At the DFT-PBEsol level, BaAg2SiO3Se (space group Cmm2, no. 35) (under biaxial strain of +2% in the (100) plane) shows an energy relative to the unstrained cell of 3.592 meV/atom and a mean in-plane stress, positive in tension of 1.598 GPa.
At the optPBE-vdW level, MnS2 (space group P6_3mc, no. 186) (biaxially strained by -3.6% in the (0001) plane, cell otherwise fixed) (remark: doubtful) shows an energy relative to the unstrained cell of 18.45 meV/atom.
At the PET-OMat-S (machine-learned potential) level, VMo8 (space group I4/mmm, no. 139) (under biaxial strain of +2.4% in the (001) plane) shows an energy relative to the unstrained cell of 25.06 meV/atom and a mean in-plane stress, positive in tension of 10.41 GPa.
According to SevenNet-l3i5 (machine-learned potential), VSe (space group P6_3/mmc, no. 194) (+2.4% uniaxial strain parallel to [1-100]) (remark: not the ground state) has an energy relative to the unstrained cell of 2.582 meV/atom and a uniaxial stress, positive in tension of 1.992 GPa.
According to WC, Pb2CdSnS4 (space group P4mm, no. 99) (biaxially strained by +1.5% in the (001) plane, cell otherwise fixed) has an energy relative to the unstrained cell of 5.341 meV/atom and a mean in-plane stress, positive in tension of 2.296 GPa.
At the DFT-r2SCAN level, Na2BePbP2 (space group P3m1, no. 156) (under biaxial strain of -3% in the (0001) plane) shows an energy relative to the unstrained cell of 18.32 meV/atom and a mean in-plane stress, positive in tension of -4.738 GPa.
At the r2SCAN+SOC level, Ni2GeS4 (space group Fd-3m, no. 227) (under biaxial strain of -3% in the (001) plane) (remark: doubtful) shows an energy relative to the unstrained cell of 2.637 meV/atom.
At the PET-OMat-S (machine-learned potential) level, In2Al5P5Sb2 (space group R3m, no. 160) (-1.5% uniaxial strain parallel to [11-20]) shows an energy relative to the unstrained cell of 1.606 meV/atom and a uniaxial stress, positive in tension of -1.356 GPa.
According to MACE-MPA-0 (machine-learned potential), MgVO3 (space group Cmcm, no. 63) (under biaxial strain of -3% in the (010) plane) has an energy relative to the unstrained cell of 14.35 meV/atom and a mean in-plane stress, positive in tension of -5.314 GPa.
According to DFT-r2SCAN, orthorhombic Ba2In2O5 (+2% uniaxial strain parallel to [010]) has an energy relative to the unstrained cell of 1.928 meV/atom and a uniaxial stress, positive in tension of 1.978 GPa.
At the DFT-PBEsol level, Li3NbS2Se2 (space group Cmm2, no. 35) (biaxially strained by +1.6% in the (100) plane, cell otherwise fixed) shows an energy relative to the unstrained cell of 0.828 meV/atom and a mean in-plane stress, positive in tension of 0.390 GPa.
At the PET-OMat-S (machine-learned potential) level, CsMg4SbAs2 (space group P4/mmm, no. 123) (under biaxial strain of -1% in the (100) plane) shows an energy relative to the unstrained cell of 0.902 meV/atom and a mean in-plane stress, positive in tension of -0.507 GPa.
At the Stillinger-Weber (force field) level, Cd4ZnSe5 (space group I-4) (-3.6% biaxial strain in the (001) plane, other dimensions held) shows an energy relative to the unstrained cell of 29.27 meV/atom and a mean in-plane stress, positive in tension of -5.207 GPa.
At the DFT-r2SCAN level, YGaSnSi (space group P4/mmm, no. 123) (under biaxial strain of +1% in the (110) plane) shows an energy relative to the unstrained cell of 1.761 meV/atom and a mean in-plane stress, positive in tension of 1.285 GPa.
At the DFT-r2SCAN level, Sr2MgO2I2 (space group C2/m) (+1% biaxial strain in the (001) plane) shows an energy relative to the unstrained cell of 1.325 meV/atom and a mean in-plane stress, positive in tension of 0.882 GPa.
According to DFT (LDA), Cd2Hg2S3Se (space group Pm) (-2.25% biaxial strain in the (010) plane) has an energy relative to the unstrained cell of 5.511 meV/atom and a mean in-plane stress, positive in tension of -1.485 GPa.
According to PET-OMAD-S (machine-learned potential), Hg2Mg3S4Se (space group R3m) (+3% shear strain between [11-20] and [0001]) has an energy relative to the unstrained cell of 0.854 meV/atom and a shear stress of 0.386 GPa.
According to BEEF-vdW, Sn2Ge2Si3 (space group R3m) (+1.6% biaxial strain in the (0001) plane, other dimensions held) has an energy relative to the unstrained cell of 5.474 meV/atom and a mean in-plane stress, positive in tension of 2.124 GPa.
According to mBEEF, pyrite-type PdSe2 (sheared by +5.4% between the [110] and [001] axes) has an energy relative to the unstrained cell of 5.094 meV/atom and a shear stress of 1.405 GPa.
At the DFT-r2SCAN level, Cs4Tl4Te4SeS (space group P-1) (-2.25% biaxial strain in the (001) plane, other dimensions held) shows an energy relative to the unstrained cell of 5.396 meV/atom and a mean in-plane stress, positive in tension of -0.903 GPa.
According to DFT-r2SCAN, LaAg3Sb2 (space group P-3m1, no. 164) (sheared by +1.12% between the [1-100] and [11-20] axes) has an energy relative to the unstrained cell of 0.388 meV/atom and a shear stress of 0.458 GPa.
According to DFT-r2SCAN, Ni3ZnO7 (space group R-3, no. 148) (under biaxial strain of -1% in the (0001) plane) has an energy relative to the unstrained cell of 2.442 meV/atom and a mean in-plane stress, positive in tension of -3.713 GPa.
According to PET-OMAD-S (machine-learned potential), SrN6 (space group P2_1/m, no. 11) (+1.5% uniaxial strain parallel to [100]) has an energy relative to the unstrained cell of 0.651 meV/atom and a uniaxial stress, positive in tension of 0.965 GPa.
At the PET-OMAD-S (machine-learned potential) level, ordered WFe3Si0.5Ge1.5 (space group I4mm, no. 107) (under biaxial strain of +2.4% in the (001) plane) shows an energy relative to the unstrained cell of 14.17 meV/atom and a mean in-plane stress, positive in tension of 8.019 GPa.
At the EAM (force field) level, Fe2Mo (space group P6_3/mmc, no. 194) (under biaxial strain of -0.75% in the (11-20) plane) shows an energy relative to the unstrained cell of 1.615 meV/atom and a mean in-plane stress, positive in tension of -2.641 GPa.
At the DFT-r2SCAN level, Cd5MgSe4Te2 (space group P3m1, no. 156) (uniaxial ε_[11-20] = +1.6%, ε⊥ = 0) shows an energy relative to the unstrained cell of 1.316 meV/atom and a uniaxial stress, positive in tension of 1.054 GPa.
According to DFT-r2SCAN, AgCuInGaSe4 (space group I-4, no. 82) (biaxially strained by +3% in the (100) plane, cell otherwise fixed) has an energy relative to the unstrained cell of 16.12 meV/atom and a mean in-plane stress, positive in tension of 3.332 GPa.
According to DFT-r2SCAN, Y3GaSe4S2 (space group P1, no. 1) (under biaxial strain of +2.4% in the (001) plane) has an energy relative to the unstrained cell of 8.690 meV/atom and a mean in-plane stress, positive in tension of 2.298 GPa.
At the PET-OMat-S (machine-learned potential) level, In4NAs2Sb (space group R3m, no. 160) (-1% uniaxial strain parallel to [0001]) shows an energy relative to the unstrained cell of 0.729 meV/atom and a uniaxial stress, positive in tension of -0.845 GPa.
At the PET-OMat-S (machine-learned potential) level, AuCu3 (space group I4/mmm) (+1.5% uniaxial strain along [001]) shows an energy relative to the unstrained cell of 0.627 meV/atom and a uniaxial stress, positive in tension of 1.030 GPa.
According to DFT-r2SCAN, K6AsBi (space group P-6m2, no. 187) (under biaxial strain of +1% in the (10-10) plane) has an energy relative to the unstrained cell of 0.583 meV/atom and a mean in-plane stress, positive in tension of 0.249 GPa.
At the MACE-MPA-0+D3(BJ) (machine-learned potential) level, Mo3SSe5 (space group Cm, no. 8) (under biaxial strain of -0.75% in the (001) plane) shows an energy relative to the unstrained cell of 1.002 meV/atom and a mean in-plane stress, positive in tension of -1.107 GPa.